According to HSE06, MgGaGe (R3̄m) has a theoretical E_gap of 0.00 eV.
According to HSE06, AlTa7N8 (Fm-3m) has a theoretical E_gap of 0.00 eV.
According to HSE06, K2CuAsBr6 (Fm-3m) has a theoretical E_gap of 0.92 eV.
According to r²SCAN+rVV10, Rb₂K₂CdAs₂ (R3̄m) has a theoretical E_gap of 0.86 eV.
At the HSE06 level, MgMnV₅O₁₂ (P1) shows a theoretical E_gap of 1.79 eV.
At the HSE06 level, quadruple perovskite TbCu₃Fe₄O₁₂ (remark: 4f levels left out) shows a theoretical E_gap of 2.07 eV.
At the HSE06 level, AgCdAsO₄ (Fdd2) shows a theoretical E_gap of 2.13 eV.
According to HSE06, Cs₂HfCl₄F₂ (C2/m) has a theoretical E_gap of 5.78 eV.
At the HSE06 level, Ba₄Bi₂O (P2₁/m) shows a theoretical E_gap of 1.08 eV.
According to HSE06, NiMo₃S₄ (P1̄) has a theoretical E_gap of 0.00 eV.
At the HSE06 level, Ag₃(SeO₄)F (P4̄3m) shows a theoretical E_gap of 2.00 eV.
According to r2SCAN, Sc₄W₂In₃C₃ (C2/c) has a theoretical E_gap of 0.00 eV.